- Al2Ru4NbTi(10-10) (R-3m), 6.2 Å thick layer: GGA-PBE work function 4.2 eV
- VTaO5(100) (Pmn21), 3.8 Å thick layer: PET-OMAD-S (machine-learned potential) specific surface energy 0.5 J/m^2
- PtFe, (110)-oriented film, thickness ≈ 11 Å, indexed as {100} in the underlying cubic cell, Si substituted for the outermost Fe: GGA-PBEsol avg. NN distance r_NN 2.597 Å, thickness d from the bottommost to the topmost atom 9.540 Å, minimum distance d_min from a substitution site to any atom in the rest of the slab 2.531 Å
- Bi2Sb2Te5Se, sheet: HSE (remark: doubtful) electron affinity χ 4.3 eV